crystal	theory	remark	result
dissociation of adsorbed Ru(C₂H₅) into Ru* and C₂H₅* on Ru(101̄5)	harmonic transition-state theory on r2SCAN+rVV10//rev-vdW-DF2	the same calculation in rev-vdW-DF2 missed its lab check on barriers	log10 of the forward rate constant in s⁻¹ (200 °C) 7.0; log10 of the forward rate constant in s⁻¹ (300 °C) 8.1; log10 of the forward rate constant in s⁻¹ (400 °C) 8.8; log10 of the backward rate constant in s⁻¹ (300 °C, per site at unit coverages) 9.0
surface reaction CH₃C(CH₃)O(ads) + O(ads) → CH₃C(CH₂)O(ads) + OH(ads) on Mo(110)	harmonic transition-state theory on optB88-vdW//rev-vdW-DF2	the same calculation in rev-vdW-DF2 missed its lab check on barriers	log10 of the forward rate constant in s⁻¹ (200 °C, per site at unit coverages) -1.2; log10 of the forward rate constant in s⁻¹ (300 °C, per site at unit coverages) 1.2; log10 of the forward rate constant in s⁻¹ (400 °C, per site at unit coverages) 3.0; log10 of the backward rate constant in s⁻¹ (300 °C, per site at unit coverages) 6.1